DFT results

* amorphous In-Ga-Zn-O (In:Ga:Zn = 3:2:1), O atom (bonded to 2 Ga and 1 Zn; 3.72 Å from the defect) at an O vacancy (charge 0; the missing O was bonded to 1 In, 1 Ga and 2 Zn; nearest metals Ga at 1.7 Å, Zn at 2.0 Å, In at 2.4 Å, Zn at 2.5 Å and Ga at 3.2 Å): HSE06 on r²SCAN geometries (remark: such values missed their lab check; a learned potential made the glass) quadrupole coupling C_Q of ¹⁷O 5.66 MHz
* amorphous-phase Ga2O3, O atom (bonded to 2 Ga; to 3 Ga without the defect; 2.72 Å from the defect) at an O vacancy (charge 0; the missing O was bonded to 3 Ga; nearest metals Ga at 1.4 Å, Ga at 1.5 Å, Ga at 2.3 Å, Ga at 3.3 Å and Ga at 3.3 Å): LAK on r²SCAN geometries (remark: such values missed their lab check; a learned potential made the glass) quadrupole coupling C_Q of ¹⁷O 4.00 MHz
* amorphous Ga-Zn oxide (Ga:Zn = 5:1), O atom (bonded to 3 Ga; 2.69 Å from the defect) at an O vacancy (charge +2; the missing O was bonded to 2 Ga and 1 Zn; nearest metals Zn at 2.1 Å, Ga at 2.4 Å, Ga at 2.6 Å, Ga at 2.9 Å and Ga at 3.2 Å): HSE06 on r²SCAN geometries (remark: such values missed their lab check; a learned potential made the glass) quadrupole coupling C_Q of ¹⁷O 6.79 MHz
* a-InGaO (In:Ga = 1:5), O atom (bonded to 1 In and 2 Ga at 1.84 to 2.09 Å), undefected host, quenched structure no. 6: HSE06 on r²SCAN geometries (remark: such values missed their lab check; a learned potential made the glass) quadrupole coupling C_Q of ¹⁷O 6.07 MHz
* amorphous In-Ga-Zn-O (In:Ga:Zn = 1:4:1), O atom (bonded to 1 In, 2 Ga and 1 Zn at 1.88 to 2.40 Å), undefected host, quenched structure no. 5: HSE06 on r²SCAN geometries (remark: such values missed their lab check; a learned potential made the glass) quadrupole coupling C_Q of ¹⁷O -4.27 MHz
* a-InGaO (In:Ga = 2:1), O atom (bonded to 3 In and 1 Ga; 3.70 Å from the defect) at interstitial H (charge -1; as H on metal; nearest metals In at 1.8 Å, Ga at 2.5 Å, Ga at 2.8 Å, Ga at 2.9 Å and Ga at 3.0 Å): LAK on r²SCAN geometries (remark: such values missed their lab check; a learned potential made the glass; usually not the lowest form at this charge; includes a lasting rearrangement of the glass) quadrupole coupling C_Q of ¹⁷O 1.19 MHz
* a-InGaO (In:Ga = 1:2), O atom (bonded to 3 In and 1 Ga; 2.53 Å from the defect) at an O vacancy holding one H (charge +1; as H on metal; the missing O was bonded to 1 In and 2 Ga; nearest metals Ga at 1.7 Å, In at 2.2 Å, Ga at 2.4 Å, In at 3.2 Å and Ga at 3.6 Å): r2SCAN meta-GGA (remark: such values missed their lab check; a learned potential made the glass) quadrupole coupling C_Q of ¹⁷O 4.04 MHz, field-gradient asymmetry η 0.72
* a-InGaO (In:Ga = 3:1), O atom (bonded to 2 In and 1 Ga; 3.00 Å from the defect) at interstitial H (charge -1; as H on metal; nearest metals In at 1.7 Å, In at 2.1 Å, In at 2.9 Å, Ga at 3.0 Å and In at 3.6 Å): HSE06 on r²SCAN geometries (remark: such values missed their lab check; a learned potential made the glass; usually not the lowest form at this charge; includes a lasting rearrangement of the glass) quadrupole coupling C_Q of ¹⁷O 5.13 MHz
* amorphous In-Ga-Zn-O (In:Ga:Zn = 3:1:1), O atom (bonded to 3 In; 2.85 Å from the defect) at an O vacancy holding two H (charge 0; as two H on metals; the missing O was bonded to 1 In and 2 Ga; nearest metals Ga at 2.0 Å, Ga at 2.2 Å, In at 2.7 Å, In at 3.4 Å and In at 3.6 Å): r2SCAN meta-GGA (remark: such values missed their lab check; a learned potential made the glass) quadrupole coupling C_Q of ¹⁷O 4.73 MHz, field-gradient asymmetry η 0.27
* a-GaZnO (Ga:Zn = 2:1), O atom (bonded to 2 Ga and 1 Zn at 1.83 to 1.95 Å), undefected host, quenched structure no. 3: HSE06 on r²SCAN geometries (remark: such values missed their lab check; a learned potential made the glass) quadrupole coupling C_Q of ¹⁷O 5.63 MHz
* amorphous In-Ga-Zn-O (In:Ga:Zn = 1:1:4), O atom (neighbours Zn at 1.95 Å (which has 4 O), Zn at 2.04 Å (3 O), Zn at 2.05 Å (4 O), In at 2.14 Å (5 O); 2.53 Å from the defect) at an O vacancy holding one H (charge +1; as H on metal; the missing O was bonded to 1 In and 3 Zn; nearest metals Zn at 1.8 Å, Zn at 1.8 Å, Zn at 2.0 Å, In at 2.4 Å and Ga at 3.6 Å): r2SCAN meta-GGA (remark: such values missed their lab check; a learned potential made the glass) quadrupole coupling C_Q of ¹⁷O -2.30 MHz, field-gradient asymmetry η 0.70
* a-InZnO (In:Zn = 1:1), O atom (of a hydroxyl; neighbours Zn at 1.98 Å (which has 4 O), In at 2.15 Å (5 O), Zn at 2.20 Å (4 O); H at 1.004 Å; 1.0 Å from the defect) at interstitial H (charge +1; as a hydroxyl; nearest metals Zn at 2.5 Å, Zn at 2.5 Å, In at 2.6 Å, Zn at 2.9 Å and Zn at 2.9 Å): HSE06 on r²SCAN geometries (remark: such values missed their lab check; a learned potential made the glass) quadrupole coupling C_Q of ¹⁷O -4.22 MHz, field-gradient asymmetry η 0.50
* amorphous In-Zn oxide (In:Zn = 1:2), O atom (bonded to 1 In and 3 Zn; 2.48 Å from the defect) at an O vacancy holding one H (charge -1; as H on metal; the missing O was bonded to 5 Zn; nearest metals Zn at 1.8 Å, Zn at 1.9 Å, Zn at 2.1 Å, Zn at 2.2 Å and Zn at 2.3 Å): HSE06 on r²SCAN geometries (remark: such values missed their lab check; a learned potential made the glass; it may ionize in a larger cell; metals trap two of the electrons, and in HSE06 such forms are almost never as stable as charge +1) quadrupole coupling C_Q of ¹⁷O 3.53 MHz
* amorphous In-Ga-Zn-O (In:Ga:Zn = 2:1:3), O atom (bonded to 1 In and 3 Zn; 3.83 Å from the defect) at interstitial H (charge -1; as a hydroxyl; nearest metals Zn at 2.1 Å, Zn at 2.3 Å, Zn at 2.4 Å, In at 2.5 Å and In at 2.7 Å): HSE06 on r²SCAN geometries (remark: such values missed their lab check; a learned potential made the glass; the structure isn't a minimum in HSE06; metals trap two of the electrons, and in HSE06 such forms are almost never as stable as charge +1; includes a lasting rearrangement of the glass; the sign means little, as η is near 1) quadrupole coupling C_Q of ¹⁷O -1.66 MHz
* amorphous In-Ga-Zn-O (In:Ga:Zn = 1:1:2), O atom (bonded to 2 Ga and 1 Zn; 3.54 Å from the defect) at an O vacancy with one H 2.2 Å away (charge -1; as H on metal; the missing O was bonded to 2 Ga and 1 Zn; the metals nearest to the vacant site are Ga at 1.6 Å, Zn at 1.7 Å, Ga at 2.7 Å, Zn at 3.1 Å and Zn at 3.2 Å): HSE06 on r²SCAN geometries (remark: such values missed their lab check; a learned potential made the glass; metals trap two of the electrons, and in HSE06 such forms are almost never as stable as charge +1; includes a lasting rearrangement of the glass) quadrupole coupling C_Q of ¹⁷O 5.38 MHz
* amorphous In2O3, O atom (bonded to 4 In at 2.12 to 2.23 Å) (the higher in coupling of 2 such), defect-free, quenched sample 7: HSE06 on r²SCAN geometries (remark: such values missed their lab check; a learned potential made the glass) quadrupole coupling C_Q of ¹⁷O 2.25 MHz
* amorphous In-Zn oxide (In:Zn = 2:1), O atom (bonded to 2 In and 1 Zn; 3.02 Å from the defect) at interstitial H (charge +1; as a hydroxyl; nearest metals Zn at 2.5 Å, In at 2.6 Å, In at 2.7 Å, In at 3.1 Å and Zn at 3.1 Å): LAK on r²SCAN geometries (remark: such values missed their lab check; a learned potential made the glass; includes a lasting rearrangement of the glass) quadrupole coupling C_Q of ¹⁷O 5.37 MHz
* amorphous In-Ga-Zn-O (In:Ga:Zn = 2:1:2), O atom (bonded to 1 In, 1 Ga and 1 Zn at 1.81 to 2.11 Å), undefected host, quenched structure no. 6: HSE06 on r²SCAN geometries (remark: such values missed their lab check; a learned potential made the glass) quadrupole coupling C_Q of ¹⁷O 4.95 MHz
* amorphous In-Zn oxide (In:Zn = 5:1), O atom (neighbours In at 2.08 Å (which has 6 O), In at 2.10 Å (5 O), In at 2.14 Å (6 O); 2.75 Å from the defect) at interstitial H (charge -1; as H on metal; nearest metals In at 1.9 Å, In at 2.0 Å, Zn at 2.7 Å, In at 3.2 Å and In at 3.4 Å): LAK on r²SCAN geometries (remark: such values missed their lab check; a learned potential made the glass; usually not the lowest form at this charge) quadrupole coupling C_Q of ¹⁷O 3.54 MHz, field-gradient asymmetry η 0.21
* a-GaZnO (Ga:Zn = 1:1), O atom (bonded to 2 Ga and 2 Zn; to 2 Ga and 1 Zn without the defect; 2.05 Å from the defect) at an O vacancy (charge +2; the missing O was bonded to 2 Ga and 1 Zn; nearest metals Ga at 1.7 Å, Ga at 2.0 Å, Zn at 2.3 Å, Ga at 2.6 Å and Ga at 2.7 Å): r2SCAN meta-GGA (remark: such values missed their lab check; a learned potential made the glass) quadrupole coupling C_Q of ¹⁷O -2.75 MHz, field-gradient asymmetry η 0.47
* amorphous InGaZnO4 (cooled at 3 K/ps), O atom (bonded to 3 In and 1 Ga; 3.63 Å from the defect) at interstitial H (charge -1; as H on metal; nearest metals Zn at 1.6 Å, Ga at 1.7 Å, Zn at 3.0 Å, Ga at 3.2 Å and In at 3.3 Å): r2SCAN meta-GGA (remark: such values missed their lab check; a learned potential made the glass; usually not the lowest form at this charge) quadrupole coupling C_Q of ¹⁷O 3.68 MHz, field-gradient asymmetry η 0.20
* amorphous In-Ga-Zn oxide (In:Ga:Zn = 1:3:2), O atom (bonded to 2 In, 1 Ga and 1 Zn at 1.88 to 2.22 Å), defect-free, quenched sample 8: HSE06 on r²SCAN geometries (remark: such values missed their lab check; a learned potential made the glass; the sign means little, as η is near 1) quadrupole coupling C_Q of ¹⁷O 3.08 MHz
* amorphous In-Ga-Zn oxide (In:Ga:Zn = 4:1:1), O atom (bonded to 1 In, 1 Ga and 1 Zn; 3.51 Å from the defect) at interstitial H (charge -1; as a hydroxyl; nearest metals Ga at 2.4 Å, In at 2.7 Å, In at 2.7 Å, In at 2.9 Å and In at 3.1 Å): LAK on r²SCAN geometries (remark: such values missed their lab check; a learned potential made the glass; metals trap two of the electrons, and in HSE06 such forms are almost never as stable as charge +1; includes a lasting rearrangement of the glass) quadrupole coupling C_Q of ¹⁷O 2.99 MHz
* a-InGaO (In:Ga = 1:1), O atom (bonded to 2 In and 1 Ga; 3.30 Å from the defect) at an O vacancy with one H 3.2 Å away (charge -1; as H on metal; the missing O was bonded to 1 In and 2 Ga; the metals nearest to the vacant site are In at 1.7 Å, Ga at 1.7 Å, Ga at 2.2 Å, Ga at 2.6 Å and Ga at 3.5 Å): r2SCAN meta-GGA (remark: such values missed their lab check; a learned potential made the glass; metals trap two of the electrons, and in HSE06 such forms are almost never as stable as charge +1; includes a lasting rearrangement of the glass) quadrupole coupling C_Q of ¹⁷O 3.82 MHz, field-gradient asymmetry η 0.49